Simulation summary

Within r2SCAN+D4, Na4Be4AsP3 [I4mm] (at 3 GPa) is found to have a static k value of 11.1.
Within PBEsol0, AsAuSr2 [R-3m] is found to have a computed band-gap energy of 1.09 eV.
B2LaNRh2 [I4/mmm] was studied in DFT (r2SCAN), where its 300 K lattice-scattering resistivity in the basal plane equals 10.75 μΩ cm, its phonon contribution to the c-axis resistivity at 300 K equals 10.28 μΩ cm, its electron-phonon coupling constant λ equals 0.212 and its electronic MFP λe (T = 300 K) equals 20.54 nm.
Al2LaNi2Sc [P-3m1] was studied in DFT (r2SCAN), where its c-axis resistivity–mean free path product equals 25.39 10⁻¹⁶ Ω m².
Within rSCAN, Ag2FH2Rb [I4/mmm] is found to have a mean atomic volume of 16.8 Å³/atom.
Cl3Cs2ISn [I4mm] was studied in DFT (PBEsol), where its B0 equals 15 GPa.
ordered MgSe0.5Te0.5 [I-42d] was studied in DFT (r2SCAN), where its lowest zone-center optical phonon frequency (negative if imaginary) equals 67.61 1/cm, its directionally averaged lattice thermal conductivity κL at 300 K equals 10.98 W/m-K, its κ_lat ⊥ c at 300 K equals 11.01 W/m-K, its c-axis component of the lattice thermal conductivity tensor at 300 K equals 10.94 W/m-K and its average lattice thermal conductivity of the isotopically pure crystal at 300 K equals 11.53 W/m-K.
ordered K0.5Na0.5F [R-3m] was studied in hybrid DFT (HSE06), where its computed Eg (direct) equals 5.622 eV.
InO2STi4 [P-6m2] (on the lattice of Ti4InN2S) was studied in DFT (r2SCAN), where its computed band-gap energy equals 0.00 eV.
Within HSE12, Ba5In [P4/mmm] (-2.4% biaxial strain in the (100) plane) is found to have a lowest zone-center optical phonon frequency (negative if imaginary) of 21.73 1/cm.
ordered CuIn0.5Ga0.5S2 [I-4] was studied in MS0, where its mean atomic volume equals 20.0 Å³/atom.
BeMg3STe3 [R3m] was studied in hybrid DFT (HSE06), where its Debye temperature derived from elastic moduli equals 251.8 K.